## (10-10)-oriented LaMg4Cu surface (space group P-62m), top layer Mg, then Mg and Mg
r2SCAN results
work function: 3.44 eV